Computed values

crystal; space group; case; theory; remark; substitutional energy [eV]
tetragonal TiTaCo2Al4; P4mm, no. 99; vanadium at the Ta position, 1 of 4 replaced; PBEsol; -; 0.18
MnZnGa2; P4/mmm; Hg substituting for Zn, 1 in 8; WC; doubtful: it includes the strain energy of another functional's geometry; 0.38
Y2PdCuAl4; Amm2; Ni substituting for Cu, 1 in 4; LDA; doubtful: it includes the strain energy of another functional's geometry; -0.56
V6RhSi; Pm-3; Ga substituting for Si, 1 in 4; MS0; doubtful: it includes the strain energy of another functional's geometry; 0.31
trigonal Zr3AlCN; P-3m1, no. 164; Ta at the Zr position (next to 3 C), 1 of 18 replaced; PET-MAD-S 1.6 (machine-learned potential); -; 0.22
orthorhombic CaCu2O3; Pmmn, no. 59; K at the Ca position, 1 of 8 replaced; LDA; doubtful: it includes the strain energy of another functional's geometry; 3.60
monoclinic Y4Ge7; P2_1, no. 4; Sn at the Ge position (site 2 of 7), 1 of 28 replaced; r2SCAN+D3(BJ)+SOC; doubtful: it includes the strain energy of another functional's geometry; 0.37
orthorhombic CaTi2O4; Cmcm, no. 63; Al at the Ti position, 1 of 12 replaced; LDA; doubtful: it includes the strain energy of another functional's geometry; 0.44
triclinic Pb7SSe2Te4; P1, no. 1; Bi at the Te position (site 4 of 4), 1 of 8 replaced; HSE06; doubtful: it includes the strain energy of another functional's geometry; 1.78
monoclinic GaAl6NP6; Cm, no. 8; Hg at the Al position (site 2 of 6), 1 of 18 replaced; PET-OMAD-S (machine-learned potential); -; 2.07
tetragonal Ti2C; I4_1/amd, no. 141; Zn at the Ti position, 1 of 16 replaced; r²SCAN; doubtful: it includes the strain energy of another functional's geometry; 2.43
monoclinic Pt2AgSe4; P2/m, no. 10; Cl at the Se position (next to 1 Ag and 3 Pt), 1 of 16 replaced; PBEsol; -; 0.60